Computed values

Q: What does HSE03 give for SiSn (R-3m)?
A: The volume is 27.0 Å³ per atom.

Task: estimate the PET-MAD-S 1.6 (machine-learned potential) result for Sn₅Ge₂Si₃ (R3m, No. 160).
Answer: volume 28.0 Å³ per atom

Q: What does MACE-MPA-0 (machine-learned potential) give for Ba₅In (P4/mmm, No. 123) (ε_biax = -2.4% in the (100) plane)?
A: The volume is 53.3 Å³ per atom.

Q: What does DFT (PBEsol) give for Y2AgSi (Amm2)?
A: The volume is 22.9 Å³ per atom.